DFT-HSE06 predicts that the point defect $\mathrm{Sn_{Mg}}$ (8-fold site) in intermetallic Mg$_4$Ag$_3$Ga (space group P4/mmm, #123) (1 of 16 replaced) (remark: doubtful) has an electronic density of states near the Fermi level (within about 0.4 eV) of 0.286 states/eV per atom.